Simulation summary

Si2H6* → SiH3SiH2* + H* on Ru(10-15) with 2.4 Me-amd per nm², 1.69 nm² cell, Me-amd: N,N'-dimethylacetamidinate by r2SCAN+rVV10//rev-vdW-DF2 (remark: the same calculation in rev-vdW-DF2 missed its lab check on clean surfaces' barriers; an adsorbate has partly split; an adsorbed state may be short-lived) => reverse activation barrier from the separately adsorbed products 0.65 eV
the reaction Si2H6* → 2 SiH3* on Mo(321) precovered with 3.6 N(CH3)2 per nm², 1.11 nm² cell by optB88-vdW//rev-vdW-DF2 (remark: the same calculation in rev-vdW-DF2 missed its lab check on clean surfaces' barriers; an adsorbed state may be short-lived; the layer rearranges into a higher form than its reference, and a lower one may exist; getting through the layer probably has a higher barrier; only an estimate, as no saddle converged) => reverse activation barrier from the separately adsorbed products 2.92 eV
HI(a) → H(a) + I(a) step on a tetragonal WSi2(112) slab with Si termination and a pre-existing O adlayer of 14.5 atoms per nm², lateral cell area: 1.24 nm² by RPBE//rev-vdW-DF2 (remark: the surface itself rearranges; the layer rearranges into a lower form than its reference; the layer has a lower arrangement that the search missed; the barrier may be too high, as the path starts above the reactants' lowest state; the layer rearranges into a higher form than its reference, and a lower one may exist; may include a further rebuilding of the surface) => reverse activation barrier from the separately adsorbed products 2.86 eV